MnTi2O4 spinel (100)
functional: r2SCAN
work function Φ: 3.46 eV

Ti4NiGa10Ge (001) (I4/mmm, #139), without spin polarization
functional: r2SCAN
work function Φ: 4.38 eV

BaY2O2 (105) (I4/mmm, #139)
functional: r2SCAN+rVV10
work function Φ: 2.69 eV

IrPt3Si2 (P-4m2), (112) surface
functional: r2SCAN
work function Φ: 5.10 eV

SrRu3O6 (001) (C2/m, #12)
functional: r2SCAN
work function Φ: 1.21 eV

Ca2Pt (011) (Pnma, #62)
functional: r2SCAN
work function Φ: 2.74 eV

YRh3 (R-3m), (01-15) surface
functional: r2SCAN
work function Φ: 3.96 eV

Sc4TaC4 (001) (C2/m, #12)
functional: r2SCAN
work function Φ: 2.80 eV

Ni12Cu2Al13Ge2 (P4/m), (130) surface, no spin
functional: r2SCAN
work function Φ: 4.75 eV

δ′-dititanium nitride (001)
functional: r2SCAN
work function Φ: 3.59 eV

YSn4 (I4/m), (101) surface
functional: r2SCAN
work function Φ: 4.24 eV

Sc2ZrO (100) (Cmmm, #65)
functional: r2SCAN
work function Φ: 3.53 eV

Ni2Pt2As5 (0001) (P-6m2, #187), without spin polarization
functional: r2SCAN
work function Φ: 4.93 eV

Ta2WS6 (001) (C2/m, #12)
functional: r2SCAN
work function Φ: 5.60 eV

LaAcB4C2 (0001) (R-3m, #166)
functional: r2SCAN
work function Φ: 2.44 eV

Ti2GaO (21-30) (P63/mmc, #194)
functional: r2SCAN
work function Φ: 3.42 eV

BiZn6Al6Ir5O24 (0001) (P-3m1, #164)
functional: r2SCAN
work function Φ: 2.83 eV

K4Ta5W10N20 (Amm2), (100) surface
functional: r2SCAN+rVV10
work function Φ: 2.13 eV

TlTa2S4 (100) (Pmc21, #26)
functional: r2SCAN
work function Φ: 3.55 eV

Sc2PN (10-10) (P63/mmc, #194)
functional: r2SCAN
work function Φ: 4.31 eV

Ti3Si (10-10) (P63/mmc, #194)
functional: r2SCAN
work function Φ: 4.00 eV

Sm3Ru2Ge4 (20-1) (C2/m, #12)
functional: r2SCAN
work function Φ: 3.00 eV

PtRuTe4 (001) (P21/c, #14)
functional: r2SCAN+rVV10
work function Φ: 4.61 eV

Ba4O3 (R-3m), (0001) surface
functional: r2SCAN+rVV10
work function Φ: 3.52 eV